Computed values

Calculations on tetragonal FePt$_{5}$Cu$_{2}$ [I4/mmm] with HSE06 yield a calculated E$_{gap}$ of 0.0 eV.
Calculations on hexagonal FrVBr$_{3}$ [P6$_{3}$/mmc] with r²SCAN+U+rVV10 yield a largest local spin moment inside an integration sphere of 2.55 μ_B and an energy difference E$_{non}$-AM − E$_{AM}$ between the most stable non-altermagnetic and altermagnetic orders of -0.5 meV per magnetic atom.